Within MACE-MPA-0 (machine-learned potential), InGa4Sb5 (Cm, no. 8) is found to have a Debye characteristic temperature from elastic data of 222.1 K. LaYZn2Ga2 (P-3m1, no. 164) was studied in SevenNet-l3i5 (machine-learned potential), where its lowest Γ-point phonon frequency excluding acoustic modes (imaginary reported as negative) equals 20.00 1/cm. Ni2Al3 (I4/mmm, no. 139) was studied in MEAM (force field) (remark: doubtful: it relaxed to a cell whose proportions differ from the given one's by over 8%), where its volume equals 12.8 Å³ per atom. C10H16N2O8Pd (P1, no. 1) (at 1.5 GPa) was studied in OFR2, where its theoretical direct band gap equals 2.578 eV.